{"compound": "La2Sn2O7", "space_group": "Fd-3m", "system": "-3% uniaxial strain along [001]", "method": "revTPSS", "electron effective mass [electron masses]": 0.33}
{"compound": "AsBi3Se2Te4", "space_group": "Imm2", "method": "r2SCAN meta-GGA", "density [g/cm³]": 7.469, "mean distance to the nearest neighbour [Å]": 2.986, "lattice constant a [Å]": 4.223, "lattice constant b [Å]": 6.228, "lattice constant c [Å]": 23.16, "mean distance from the As site to its 6 nearest neighbours [Å]": 3.029}
{"compound": "In3MgCa3Sr", "space_group": "R3m", "system": "R3m-type order, 25% pairs of dissimilar atoms", "method": "HSE06 hybrid DFT", "calculated band gap [eV]": 0.00}
{"compound": "InAlO3", "space_group": "Pm-3m", "method": "DFT-LDA", "remark": "doubtful: it includes the strain energy of another functional's geometry", "formation energy [eV per atom]": -2.16}
{"compound": "C16H6F4N2O2", "space_group": "P2_1/c", "system": "at 2 gigapascals", "method": "rVV10", "lowest optical phonon at the zone centre (negative if imaginary) [cm⁻¹]": 51.96}
{"compound": "BiAgRbCs", "space_group": "P2_1/m", "method": "r2SCAN meta-GGA", "volume [Å³ per atom]": 42.0}
{"compound": "NaAuS", "space_group": "Cmcm", "system": "cell parameters taken from AuCuS", "method": "HSE06 hybrid DFT", "calculated band gap [eV]": 2.35}
{"compound": "Ga5P2AsSb2", "space_group": "I-4m2", "method": "HSEsol", "calculated smallest direct gap [eV]": 0.961}
{"compound": "CoPd4RuSi3", "space_group": "Amm2", "method": "MACE-MPA-0 (machine-learned potential)", "formation energy [eV per atom]": -0.55}
{"compound": "NbPt3", "space_group": "Pmmn", "method": "TM", "density of states within about 0.2 eV of the Fermi level [states/eV per atom]": 0.602}
{"compound": "NiNb2", "space_group": "Fmmm", "system": "cell parameters taken from Nb2Pd", "method": "HISS", "density of states within about 0.2 eV of the Fermi level [states/eV per atom]": 0.657, "mean Fermi velocity [10⁵ m/s]": 5.536}
{"compound": "RuBaPF", "space_group": "P4/nmm", "system": "+2% uniaxial strain parallel to [100]", "method": "PET-MAD-S 1.6 (machine-learned potential)", "volume [Å³ per atom]": 19.7}
{"compound": "MoCr4", "space_group": "R-3m", "system": "cell parameters taken from V4Mo", "method": "r2SCAN meta-GGA", "mean distance to the nearest neighbour [Å]": 2.588, "mean distance from the Cr site to its 14 nearest neighbours [Å]": 2.783}
{"compound": "VMgBr6", "space_group": "R-3", "system": "-3% equibiaxial strain in (0001)", "method": "HSEsol", "magnetic moment [μB per atom]": 0.12}
{"compound": "TiZn2O4", "space_group": "P4_122", "method": "HSE06 hybrid DFT", "calculated smallest direct gap [eV]": 4.215, "lab value": "TiZn2O4 (cubic inverse spinel, Fd-3m): optical gap 3.56 eV (direct Tauc plot, phase assigned within multiphase powder, diffuse reflectance Tauc plot)"}
{"compound": "GaIn7P5As3", "space_group": "P3m1", "method": "HSE06 hybrid DFT", "calculated smallest direct gap [eV]": 0.891}